Simulation summary

HSE06 predicts that PbGa2Mg4Ba (space group P4/mmm, no. 123) has a lowest optical phonon frequency at Γ (imaginary shown as negative) of 66.72 cm⁻¹.

PBE0+SOC predicts that Ga2Ag2SeSTe2 (space group C2, no. 5) (+1% biaxial strain in the (001) plane) has a computed bandgap of 1.9 eV.

PBEsol predicts that Ti3Si (space group I4/mmm, no. 139) (on the lattice of Ti3Ge) has an electrical resistivity at 300 K of 51 μΩ·cm.

PBEsol predicts that MoRu4Al3 (space group P4/mmm) has an elastic modulus C33 of 410.8 GPa, an elastic modulus C44 of 105.7 GPa, a Poisson's ratio from the Hill-averaged bulk and shear moduli of 0.294, a polycrystalline longitudinal sound velocity of 6.697 km s⁻¹, an isotropic aggregate VS of 3.615 km s⁻¹ and a Debye temperature ΘD from the average sound velocity of 504.4 K.

LAK gives LiAu2ZnAl (space group P3m1) a computed bandgap of 0.0 eV.

optB86b-vdW gives Pb5SnS2Se4 (space group C2/m, no. 12) (remark: doubtful: it includes the strain energy of another functional's geometry) a formation energy referenced to the Immm phases of Pb3SSe2 and Sn3SSe2 of 4.447 meV/atom.

r2SCAN gives ZnPtMg (space group Pm, no. 6) a mean atomic volume of 15 A^3/atom.

r2SCAN predicts that TaSb4 (space group C2/c, no. 15) (on the lattice of VSb4) (remark: doubtful: it relaxed to a cell whose proportions differ from the given one's by over 8%; without LO-TO splitting) has an ω_max(Γ) of 193 cm⁻¹.